First-principles data

- hexagonal VMnFe4 (space group P-6m2), +3% biaxial strain in the (0001) plane: rev-vdW-DF2 (remark: doubtful: the average over energy may be far from the value at the Fermi level itself, and can even change the other way) electronic DOS in a window of about ±0.4 eV centered on the Fermi energy 1.365 states/eV per atom, spin polarisation of the electronic states near the Fermi level -2.00 %
- monoclinic Nb2MoVO8 (space group Pm), +2% uniaxial strain along [100]: BLYP electronic DOS in a window of about ±0.4 eV centered on the Fermi energy 0.514 states/eV per atom, spin polarisation of the electronic states near the Fermi level 18.84 %, maximum site-projected spin moment 1.136 μB
- α-Fe2O3, no spin: vdW-DF-cx electronic DOS in a window of about ±0.4 eV centered on the Fermi energy 1.253 states/eV per atom, E − E_FM (reference started ferromagnetic) 125.0 meV per Fe atom
- La2PtIn5Ga5 (space group I-4m2): WC electronic DOS in a window of about ±0.4 eV centered on the Fermi energy 0.364 states/eV per atom
- trigonal Hf4SSe5Te2 (space group P3m1): PBE+D3(BJ) electronic DOS in a window of about ±0.4 eV centered on the Fermi energy 0.180 states/eV per atom
- orthorhombic Ti8CN3 (space group C222), +3.6% biaxial strain in the (001) plane, other dimensions held: PBE electronic DOS in a window of about ±0.4 eV centered on the Fermi energy 0.563 states/eV per atom
- monoclinic ordered Hf0.25Ti0.75Si (space group P2_1/m), -1.5% uniaxial strain along [100]: r2SCAN electronic DOS in a window of about ±0.4 eV centered on the Fermi energy 0.350 states/eV per atom, E_strained − E_unstrained 3.184 meV per atom, uniaxial stress (tension positive) -4.399 GPa
- orthorhombic ZrMnSi (space group Pnma), spins alternating (010) planes: PBE electronic DOS in a window of about ±0.4 eV centered on the Fermi energy 0.698 states/eV per atom, maximum site-projected spin moment 2.101 μB
- orthorhombic Pd4S5F3 (space group Imm2), at 12 GPa: PBE electronic DOS in a window of about ±0.4 eV centered on the Fermi energy 0.573 states/eV per atom
- WTiV2S8 (space group C2/m): PBE electronic DOS in a window of about ±0.4 eV centered on the Fermi energy 0.688 states/eV per atom, spin polarisation of the electronic states near the Fermi level 15.46 %, maximum site-projected spin moment 0.482 μB
- monoclinic ordered Si0.5Ge2.5Sb4 (space group Pm): LDA electronic DOS in a window of about ±0.4 eV centered on the Fermi energy 0.328 states/eV per atom
- orthorhombic WRu3O8 (space group Cmmm): revPBE electronic DOS in a window of about ±0.4 eV centered on the Fermi energy 0.553 states/eV per atom